First-principles data

Within r²SCAN + one-dimensional multiphonon theory with HSE06 coupling, the complex formed by a N vacancy and an Al substitutional on Ga (VN–AlGa) in wurtzite GaN (P6_3mc, #186) (total magnetic moment 1 μB for q = +2 and 0 μB for q = +1) (remark: one charge is never the lowest (negative U); the pair isn't bound at some charges; one charge would lose its carrier to a band; such values missed their lab check badly, and real capture can be far faster) is found to have a direct non-radiative multiphonon capture cross-section for holes at 300 K, defect initially in charge state +1 of 1.8e-23 cm².